First-principles data

We ran CCSD(T) with measured sublimation enthalpies on the reaction Ru(CH2CHCH2)2(cod)(g) + 14 O2(g) → Ru(s) + 14 CO2(g) + 11 H2(g) (cod: 1,5-cyclooctadiene) and found that its reaction enthalpy at 298 K is -59.45 eV.

We ran ωB97M-V with measured sublimation enthalpies on the reaction Rh(C2H4)2(acac)(g) + 23/4 O2(g) → Rh(s) + 2 C2H4(g) + 5 CO2(g) + 7/2 H2O(g) (acac: acetylacetonate) (remark: this method missed its lab check) and found that its reaction enthalpy at 298 K is -25.13 eV.